{"compound": "Pd2PtGe2", "space_group": "Cmc21", "system": "(010) surface, 6.8 Å film", "method": "r2SCAN", "density of states within about 0.2 eV of the Fermi energy [states/eV per atom]": 0.355}